{"compound": "TS of the protolysis WBr5(g) + HI(g) → WBr4I(g) + HBr(g)", "system": "doublet path", "method": "ωB97X-D3(BJ)", "incipient H–Br bond distance [Å]": 1.77, "MBO(H···Br) for the bond being formed": 0.38}
{"compound": "IrAl3", "space_group": "P63/mmc", "system": "Na3As-type structure, in tension along [2-1-10], other stresses relaxed", "method": "r²SCAN", "strain perpendicular to both the pulling direction and [0001] at 1% axial extension [%]": -0.7, "strain perpendicular to both the pulling direction and [0001] at 2.5% axial extension [%]": -1.5}
{"compound": "the aqueous oxidation of the In-Sb bond of InCl2(H2O)-SbH2 (a cluster model of InSb) by H2O2", "system": "3 further explicit waters, etchant at 1 mol/L, multistep oxidation", "method": "ωB97M-V/SMD//B3LYP-D4", "remark": "this method missed its lab check; includes the metal's uptake of water; the metal may hold too few waters", "electronic energy of the first transition state (In–O bond formation with 2 hydrogen transfers) with respect to the isolated reactants [kJ/mol]": 12.6, "electronic energy of the pre-cleavage intermediate bearing a new non-water ligand on the metal, referenced to the free reactants [kJ/mol]": -16.7, "ΔEel of the second saddle point vs. separated reactants, Sb-O forms, In-Sb breaks and O-O breaks [kJ/mol]": 58.4}
{"compound": "TiSi", "space_group": "No. 62", "system": "Hf solute, rich limits set by the pure elements or spontaneous vacancies, ignoring other compounds", "method": "optB86b-vdW on r2SCAN geometries", "remark": "the same calculation in r2SCAN missed its lab check", "Ti-rich equilibrium activation enthalpy of diffusion via V_Ti, with its most stable site as the zero of energy [eV]": 6.64, "activation energy for Ti-vacancy-mediated diffusion at equilibrium under Si-rich conditions, referenced to the most stable site [eV]": 5.09}
{"compound": "α-cristobalite SiO2(101) with 4.9 Q³ silanols/nm²", "system": "O atom (in C4H13N2O3Si; bonded to 2 O) of the adsorbed product of the step O-SiH(NMe2)2* + O3 → O-SiH(NMe2)(NMeCH2-OOOH)* (earlier: SiH(NMe2)3 binds at O-H and loses NMe2 as HNMe2), coverage 0.61 per nm²", "method": "r2SCAN on r2SCAN+rVV10 geometries", "remark": "the product may have lower forms", "O Bader charge (ground state) [e]": -0.06}
{"compound": "amorphous InGaZnO_x (In/Ga/Zn molar ratio 2/3/1)", "system": "O atom (bonded to 1 In and 2 Ga; 2.84 Å from the defect) at interstitial H (charge -1; as a hydroxyl; nearest metals Ga at 2.3 Å, Ga at 2.4 Å, In at 2.7 Å, In at 2.8 Å and In at 3.0 Å)", "method": "LAK on r2SCAN geometries", "remark": "such values missed their lab check; a learned potential made the glass; metals trap two of the electrons, and in HSE06 such forms are almost never as stable as charge +1; includes a lasting rearrangement of the glass", "nuclear quadrupole coupling constant C_Q of ¹⁷O [MHz]": 4.70}
{"compound": "amorphous In-Ga-O with In:Ga = 1:1", "system": "O atom (bonded to 3 In and 1 Ga; to 2 In and 1 Ga without the defect; 3.14 Å from the defect) at an O vacancy holding two H (charge 0; as two H on metals; the missing O was bonded to 2 In and 2 Ga; nearest metals Ga at 2.2 Å, Ga at 2.2 Å, In at 2.3 Å, In at 2.8 Å and In at 3.4 Å)", "method": "LAK on r2SCAN geometries", "remark": "such values missed their lab check; a learned potential made the glass; the sign means little, as η is near 1", "nuclear quadrupole coupling constant C_Q of ¹⁷O [MHz]": -0.83}
{"compound": "gaseous SbCl3(OH2)", "system": "name: aquatrichloroantimony", "method": "G0W0@ωB97X-D3(BJ)//ωB97X-D3(BJ)", "BE of occupied level 1 (levels counted from the highest, degeneracies grouped) [eV]": 10.4}
{"compound": "cubic GaSb", "system": "H_i–Ga_Sb pair, in its lowest form at each charge", "method": "HSE06", "remark": "not checked against measurements", "defect relaxation volume in charge state -1 at EF = E_VBM [Å³]": 2.9, "relaxation volume in charge state -1 with the Fermi level at the conduction band minimum [Å³]": -21.5, "linear strain dependence of the formation energy under in-plane biaxial tension on (001), defect charge -1, Fermi level pinned at the valence band edge [meV/%]": -11, "dE_f/dε for uniaxial stress ∥ [110] (ε > 0 in tension, q = -1, EF = E_VBM, min. over orientations) [meV/%]": -12, "maximum strain derivative of the defect formation energy over orientations, uniaxial tension along [110], charge state -1, Fermi level at the VBM [meV/%]": 1}
{"compound": "Si2N2O", "space_group": "Cmc21", "system": "Be migration by the interstitial mechanism, path: the lowest for long-range travel along one line, charge +2", "method": "r²SCAN", "remark": "not checked against measurements", "activation barrier for hopping [eV]": 0.95}
{"compound": "Ru(0001)-p(2×2)-O (θ = 1/4, hcp sites)", "system": "N atom (in C8H20N2Si; bonded to H, C and Si, and to Ru of the surface) of reacted SiH2(NHtBu)2 (split into C8H20N2Si (on O and Ru) and 2 × H (on Ru)), coverage 0.57 per nm²", "method": "PBEsol ΔSCF on r2SCAN+rVV10 geometries", "remark": "its lab check passed, but had no case like this; other products may be lower", "binding energy of the N 1s photoemission line (zero at the Fermi level, calibrated using one measured line) [eV]": 398.41}
{"compound": "a free-standing (100) film of 6 cation layers cut from non-polar orthorhombic (Pbcn) Hf0.5Zr0.5O2", "system": "indexed on a 4.9 × 5.7 × 5.2 Å cell, Hf and Zr in alternate planes, with 1 HF taken up on each face per 30 Å² cell", "method": "HSE06 on r2SCAN+rVV10 geometries", "remark": "this method missed its lab check; sensitive to the arrangement of H; the k-mesh can miss a band edge", "IP (bulk VBM, average of both sides) [eV]": 9.04}
{"compound": "bilayer of WSiGeN4 (N-Si-N-W-N-Ge-N from the bottom) in AbBcBbA AbBcBbA stacking", "system": "sites lettered from the bottom, anions in capitals", "method": "LDA", "remark": "not checked against measurements", "energy referenced to the AbBcBbA BcCaCcB stacking configuration [meV per unit cell]": 44.30, "perpendicular distance between facing atomic planes of neighbouring layers [Å]": 3.608, "electrostatic potential offset between vacuum plateaus (top minus bottom) [mV]": -971.5}
{"compound": "intermediate in the aqueous cleavage of the Si-C bond of SiF3-C2H5 (a cluster model of a low-k film, as made or after a plasma) by F⁻", "system": "3 further explicit waters, etchant at 1 mol/L, associative path; at this point: adduct", "method": "ωB97M-V/SMD//B3LYP-D4", "Wiberg bond order between the central Si and the leaving C": 0.71, "intrinsic atomic orbital (IAO) charge on the Si center [e]": 1.89, "IAO-derived partial atomic charge on the C being displaced [e]": -0.72, "WBI(Si–O, new bond)": 0.30}
{"compound": "aqueous conversion of [MoO2(C6H4O2)(C6H5O2)(H2O)]⁻ (distorted octahedral, singlet, ligand bound by 3 phenolic O, protonated at phenolic O) to [MoO(C6H4O2)2(OH)]⁻ (octahedral, singlet, ligand bound by 4 phenolic O)", "system": "balanced by liquid water; ligand, in any protonation state: catecholate", "method": "r2SCAN-D4/SMD//B3LYP-D4 with no outer waters", "remark": "not checked against measurements", "change in standard Gibbs free energy at 25 °C [kJ/mol]": -9.7}
{"compound": "interstitial O near the interface of Al2O3 on cation-terminated In0.5Ga0.5As(001)", "system": "3.0 Å into the In0.5Ga0.5As from interface 2, the lower cation-terminated (001) face of In0.5Ga0.5As against Al2O3, bonded to 1 As + 1 Ga at charge 0, bonded to 2 Al + 1 Ga at charge -2", "method": "TASK", "remark": "one site in one model; its depth differs with its charge; the same calculation in HSE06 missed its lab check", "ε(0/-2) − E_VBM, In0.5Ga0.5As [eV]": 0.67}
{"compound": "HF-modified Si(100) (3.4 HF nm⁻² added to the bare p(2×2) buckled-dimer surface)", "system": "recoil ejection of H from the surface, kick along the outward normal to the H atom, which has 1 H-Si bond to the surface and lies 0.08 Å below the highest atom, 1.18 nm² cell at 0 K, one trajectory after a recoil of 3.698 eV", "method": "r2SCAN molecular dynamics", "local magnetic moment in the atomic spheres of the H at 2.14 fs [Bohr magnetons]": 0.00, "local magnetic moment in the atomic spheres of the H at 4.97 fs [Bohr magnetons]": 0.00, "local magnetic moment in the atomic spheres of the H at 9.25 fs [Bohr magnetons]": 0.33, "local magnetic moment in the atomic spheres of the H at 15.4 fs [Bohr magnetons]": 0.36}
{"compound": "amorphous Ga-Zn-O with Ga:Zn = 1:5", "system": "O atom (bonded to 1 Ga and 3 Zn; 3.56 Å from the defect) at interstitial H (charge +1; as a hydroxyl; nearest metals Zn at 2.3 Å, Zn at 2.3 Å, Zn at 2.4 Å, Zn at 2.6 Å and Zn at 2.9 Å)", "method": "r²SCAN", "remark": "not checked against measurements; a learned potential made the glass; without the cell's charged background, about 0.2 eV higher per unit of positive charge; with the core hole its sign may differ", "initial-state O 1s core-level binding energy shift relative to the O average in the defect-free film [eV]": 0.45, "defect-induced initial-state shift in the O 1s binding energy of the same atom [eV]": 0.15}
{"compound": "bare AlN(10-10)", "system": "ordered monolayer of the thiol C11H24OS (R-SH → RS* + H*, R = 11-hydroxyundecyl, H* on a surface anion), 3.24 molecules per nm², 1 per cell", "method": "r2SCAN+rVV10 on rev-vdW-DF2 geometries", "remark": "this kind of calculation missed its lab check; such changes were mostly too negative", "vacuum level shift ΔE_vac on coating, excluding band bending [eV]": -1.70}
{"compound": "Br-substituted, initially bare wurtzite ZnO(10-10) (3.0 O nm⁻² removed, 2 Br added per O removed)", "system": "1.34 nm² cell", "method": "HSE06//r2SCAN+rVV10", "remark": "a rebuilt layer, which a real surface needn't reach", "vacuum-referenced VBM of the slab's upper half [eV]": -7.22, "conduction band edge of the slab's upper half on the absolute (vacuum) scale [eV]": -4.56}
{"compound": "amorphous Al2O3 sandwiched between Mo(110) electrodes with 6.2 additional O atoms/nm²", "system": "O atom (bonded to 2 Al at 1.81 to 1.84 Å and 1 Mo at 2.16 Å; 2.7 Å from the defect's centre; 1.9 Å into the amorphous Al2O3 from the electrode's outer plane) at interstitial O (1.1 Å outside the electrode's outer plane) in a stack", "method": "LAK ΔSCF on r2SCAN geometries", "remark": "atoms' shifts narrowly missed their lab check; one small model of the interface; the stack has a lower, rebuilt form; the oxide's binding energies are probably too high", "O 1s CEBE (zero at EF, scale calibrated to one measured line) [eV]": 530.38}
{"compound": "germanium (space group Fd-3m) substitutionally doped with magnesium to 6.8×10²⁰ atoms/cm³ (1.56 atomic percent)", "system": "periodic array of neutral dopants, at the undoped r2SCAN lattice, no spin-orbit coupling, conduction band edge taken at L", "method": "HSE06 on r2SCAN geometries", "remark": "not checked against measurements; the band is ill-defined at some k-points", "unfolded spectral weight at the Fermi level [%]": 61, "proportion of the band's wavefunction weight on Mg sites at E = EF [%]": 2.6, "host band weight on the substitution site before doping (at the Fermi surface) [%]": 1.6}
{"compound": "interstitial H in amorphous In-Al-Zn oxide (In:Al:Zn = 3:1:2)", "system": "mean over samples", "method": "HSE06 + transition-state theory with r2SCAN prefactors", "remark": "a learned potential made the glass; the activation energy is too high, to judge by measurements on In-Ga-Zn oxides", "log10 of the defect diffusion coefficient in cm²/s for charge state +1 at 100 °C": -18.5, "log10 of the defect diffusion coefficient in cm²/s for charge state +1 at 200 °C": -14.9, "log10 of the defect diffusion coefficient in cm²/s for charge state +1 at 300 °C": -12.6, "log10 of the defect diffusion coefficient in cm²/s for charge state +1 at 400 °C": -10.9}
{"compound": "ZrN", "space_group": "No. 225", "system": "S at a vacancy trap on the N sublattice", "method": "PBEsol on rescaled r2SCAN geometries", "remark": "not checked against measurements; the lowest interstitial has a host atom off its site, which may take a high barrier to reach; in the undisturbed crystal it would dissolve less, bind to vacancies much more strongly and perhaps move faster; the small cell strains the interstitial, raising its energy", "log10 of the vacancy concentration per host atom required to trap 50% of the S at 100 °C": -82.1, "log10 of the vacancy concentration per host atom required to trap 50% of the S at 400 °C": -45.0, "log10 of the vacancy concentration per host atom required to trap 50% of the S at 800 °C": -27.8}